Crystal & Symmetry & Theory & Remark & Formation energy referenced to the Pnma phases of NiGe and PdGe [meV atom⁻¹] \\
\hline
NiPdGe2 & Pmn21 & r²SCAN+rVV10 & doubtful: it includes the strain energy of another functional's geometry & 46.00 \\